Calculations on the (331) surface of cubic MgRhSb [F-43m] with r2SCAN+rVV10 yield an E_surf of 1.24 J/m².
With r2SCAN+rVV10, we obtain for the (0001) surface of hexagonal WB2S4 [P-6] an E_surf of 0.14 J/m².
Calculations on the (111) surface of tetragonal Zn8Be8TiGe15N32 [P-4] with DFT (r2SCAN) (remark: may be polar) yield an E_surf of 2.53 J/m².
With r2SCAN+rVV10, we obtain for the (100) surface of monoclinic TaSe3 [P21/m] an E_surf of 0.31 J/m².
Calculations on the (001) surface of tetragonal Co2Be3Si [P4mm] with DFT (r2SCAN) yield an E_surf of 1.71 J/m².
With DFT (r2SCAN), we obtain for the (331) surface of Pd2ZnAl [Fm-3m] an E_surf of 1.49 J/m².
Calculations on the (101) surface of tetragonal CaReO4 [I41/amd] with DFT (r2SCAN) yield an E_surf of 0.52 J/m².
Calculations on the (001) surface of HfGe2F8 [C2/m] with r2SCAN+rVV10 yield an E_surf of 0.12 J/m².
With DFT (r2SCAN), we obtain for the (021) surface of orthorhombic Sc2W5B7 [Cmcm] an E_surf of 3.19 J/m².
Calculations on the (001) surface of orthorhombic Al2VO4 [Imma] with DFT (r2SCAN) (remark: may be polar) yield an E_surf of 1.75 J/m².
Calculations on the (111) surface of cubic Cs3GdF6 [Ia-3] with r2SCAN+rVV10 yield an E_surf of 0.26 J/m².
Calculations on the (100) surface of tetragonal Ca7Cu8ZnO16 [P4mm] with DFT (r2SCAN) (remark: perhaps lowered by a distortion) yield an E_surf of 1.07 J/m².
Calculations on the (001) surface of orthorhombic Ti2BiSb3 [Fmm2] with DFT (r2SCAN) yield an E_surf of 0.86 J/m².
With DFT (r2SCAN), we obtain for the (111) surface of tetragonal ZnAlCrO4 [P4122] an E_surf of 2.09 J/m².
With DFT (r2SCAN), we obtain for the (21-30) surface of YAgO2 [P63/mmc] an E_surf of 1.01 J/m².
Calculations on the (001) surface of ZnReSiO2N2 [P-4m2] with DFT (r2SCAN) (remark: may be polar) yield an E_surf of 1.75 J/m².
With DFT (PBEsol), we obtain for the (010) surface of triclinic Ni(NO3)2 [P-1] an E_surf of 0.12 J/m².
With DFT (r2SCAN), we obtain for the (201) surface of orthorhombic TaNiB2 [Pnma] (NM calculation) an E_surf of 3.07 J/m².
Calculations on the (310) surface of cubic Sr3YbO4 [Pm-3m] with DFT (r2SCAN) (remark: perhaps lowered by a distortion) yield an E_surf of 0.78 J/m².
Calculations on the (102) surface of orthorhombic LiFeIr3Al [Amm2] with DFT (r2SCAN) yield an E_surf of 2.58 J/m².
Calculations on the (110) surface of tetragonal Li2O [P42/mnm] with DFT (r2SCAN) yield an E_surf of 0.76 J/m².
Calculations on the (10-10) surface of La3Al5SiO14 [P3] with DFT (r2SCAN) yield an E_surf of 1.26 J/m².
With DFT (r2SCAN), we obtain for the (10-10) surface of trigonal Pd8InB [P-31m] an E_surf of 1.60 J/m².
Calculations on the (101) surface of monoclinic BaHf2SnS6 [P21/m] with r2SCAN+rVV10 yield an E_surf of 0.54 J/m².